Within CHGNet 0.3.0 (machine-learned potential), Li2ZrMoO6 (R3) is found to have a c11 of 129.9 GPa, a c12 of 66.99 GPa, a c13 of 7.73 GPa, a c33 of 66.66 GPa and a c44 of 3.06 GPa.